Compound; Space group; System; Functional; Ionisation energy [eV]
Na2AgAuO2; Fmmm; (100) surface; r²SCAN; 3.86
ZnHfO3; R-3; (0001) surface plane; r²SCAN; 6.70